Calculated properties

a-HfO2 with an OH site density of 6.7 sites/nm², reaction O-[C3H9Si]* + HfCp(OMe)3 → O-Hf(C5H5)(OMe)2* + [C3H9Si]OMe (HfCp(OMe)3 = (cyclopentadienyl)trimethoxohafnium) at a full inhibitor layer of (dimethylamino)trimethylsilane (bound by SiMe3(NMe2) + H* → SiC3H9* + C2H7N; 2.5 per nm²), less one molecule per cell,, surface cell area 1.19 nm², p = 10 Pa by transition-state theory on optB88-vdW//r2SCAN+rVV10 (remark: not checked against measurements; from a constrained structure, not a true saddle; one patch of a glass that a learned potential made; with estimated vibrations) -> log10 of the rate constant of the reaction from the adsorbed state in s⁻¹ (250 °C) 0.4